First-principles data

an O vacancy near the interface of amorphous Al2O3 on bixbyite In2O3(001) (mixed Al/In coordination (3 Al, 1 In), 1.1 Å inside a-Al2O3 from interface 2) was studied in HSE06 (remark: one site in one model; one charge is only metastable; a charge may be bound only by the small cell; this method missed its lab check), where its (+1/0) charge-transition level measured from the valence-band top of bixbyite In2O3 equals 3.30 eV, its transition level below conduction band of bixbyite In2O3 (+1/0) equals -0.70 eV, its thermodynamic charge-state transition energy (+1/0) measured from the valence band top of amorphous Al2O3 equals 2.88 eV and its (+1/0) charge transition level below the CBM of amorphous Al2O3 equals 2.55 eV.